Zr2TeO6 (P21/c)
functional: r2SCAN
formation energy per atom: -2.8 eV atom⁻¹

Y2PdGe6 (C2/m)
functional: r2SCAN
theoretical band gap: 0.0 eV

CaCu2SiS4 (I-42m)
functional: r2SCAN
net spin moment: 0.0 μ_B/atom

Li2SnF6 (P-31m)
functional: r2SCAN+rVV10
formation energy per atom: -2.9 eV atom⁻¹

Ta2WAu2 (I4/mmm), (001) surface, slab: large
functional: RPBE
E_ads(H) from RPBE: 0.07 eV
E_ads(Cl) from RPBE: -0.57 eV
ΔE_H* − ΔE_Cl* (RPBE): 0.65 eV

KNi4P3 (P4/mmm)
functional: PBEsol
formation energy per atom: -0.5 eV atom⁻¹

CuZn2AlS4 (Pmn21)
functional: r2SCAN
calculated density: 3.82 g/cm³
E_hull (compound itself excluded from the hull): 5 meV atom⁻¹
cohesive energy E_c: 3.75 eV atom⁻¹

YBi2ScO8 (P2/c), (010) surface
functional: r2SCAN+rVV10
remark: about 1.6 eV less on a face of like energy
CBM depth below vacuum (semi-local functional): 6.71 eV
IE (semilocal DFT): 8.06 eV

ZnAlON (Pca21)
functional: r2SCAN
calculated density: 4.61 g/cm³
E_hull (compound itself excluded from the hull): 9 meV atom⁻¹
cohesive energy E_c: 4.86 eV atom⁻¹

K6Pd3Br4Cl8 (Amm2)
functional: r2SCAN+rVV10
shear modulus of elasticity: 10 GPa
modulus of elasticity: 24 GPa

Zn8(NH2)3(OH)2F11 (P1)
functional: derived from HSE06, and from the study of self-trapping (r2SCAN, with the carrier's self-interaction removed), with any spin-orbit correction
theoretical band gap (including any spin-orbit correction) minus the self-trapped hole level depth: 2.71 eV

Ac2ThV2N6 (0 0 1) surface (I4/mmm)
functional: r2SCAN
WF: 1.9 eV

WNi2P4 (P-6m2), (0001) surface, no spin
functional: r2SCAN
surface energy σ: 1.0 J/m²

NbMo3Co4Si4 (Pm)
functional: r2SCAN
mean E_vac for a set of vacancies: 1.87 eV

V2MoO8 (0001) surface (P-3m1)
functional: r2SCAN+D4
surface energy σ: 0.2 J/m²

BaLaGaTiO6 (P21/m)
functional: r2SCAN
calculated density: 6.63 g/cm³
cohesive energy E_c: 6.22 eV atom⁻¹

Ca5La6PdGa18O6S36 (P1)
functional: HSE06
volume: 22 Å³ per atom

Ba4Cu3O6(O2) (R3m)
functional: r2SCAN+U
theoretical min. direct gap: 1.70 eV

Y3AmGe3 (R3c)
functional: r2SCAN
bulk modulus: 65 GPa

rock-salt YTe (Fm-3m), (100) surface
functional: r2SCAN
surface energy σ: 0.3 J/m²

ditantalum pentoxide (I4/mmm)
functional: an optimally tuned hybrid with spin-orbit coupling
theoretical band gap: 3.3 eV
lab value: Ta2O5 (phase not stated): band gap = 4.0 eV (approximate)

Ta17Se4S3 (P4mm)
functional: r2SCAN
volume: 18 Å³ per atom

TaW7 (Im-3m)
functional: r2SCAN
bulk modulus: 308 GPa

Ca6RuPd2 (P-62m)
functional: r2SCAN
formation energy per atom: -0.3 eV atom⁻¹

KNbO2 (P21/m)
functional: r2SCAN+rVV10
volume: 13 Å³ per atom

barium orthothiosilicate (Pnma)
functional: HSE06
theoretical min. direct gap: 4.10 eV

Rb(HNO3)3(NO3) (P63)
functional: HSE06
theoretical band gap: 5.4 eV

Nb6I13F (1 1 1) surface (C2221)
functional: r2SCAN+rVV10
surface energy σ: 0.2 J/m²

MgPd5Au6 (P-3m1)
functional: r2SCAN
net spin moment: 0.0 μ_B/atom

LiAgIn2Se4 (P2/m)
functional: r2SCAN+rVV10
shear modulus of elasticity: 29 GPa
modulus of elasticity: 76 GPa

Ga6SbIO14F2 (C2/m)
functional: r2SCAN
theoretical min. direct gap: 1.48 eV

strontium bromoiodide (0001) surface (P-3m1)
functional: r2SCAN+rVV10
valence band maximum below the vacuum level: 6.9 eV